DFT results

## monoclinic CaAsF5 (P2_1/c)
DFT-r2SCAN results
energy separation between the two highest valence bands: 0.00 eV

## monoclinic SbClF3 (Pm)
r2SCAN+rVV10 results
energy separation between the two highest valence bands: 0.41 eV

## triclinic C32H24N2O2 (P-1)
r2SCAN+rVV10 results
energy separation between the two highest valence bands: 0.11 eV

## trigonal KScCr2O8 (P-3m1)
DFT-r2SCAN results
energy separation between the two highest valence bands: 0.09 eV

## monoclinic C20H15NS (P2_1)
r2SCAN+rVV10 results
energy separation between the two highest valence bands: 0.00 eV

## orthorhombic CdP6N12H4 (Cmce)
DFT-r2SCAN results
energy separation between the two highest valence bands: 0.00 eV

## orthorhombic BaLa2Te4 (Cmcm)
r2SCAN+rVV10 results
energy separation between the two highest valence bands: 0.02 eV

## rhombohedral TlSrTeI (R3m)
r2SCAN+rVV10 results
energy separation between the two highest valence bands: 0.37 eV